Calculated properties

* Rh₂PdPt₃ (P4/mmm, tetragonal): r2SCAN theoretical E_gap with SO coupling 0.00 eV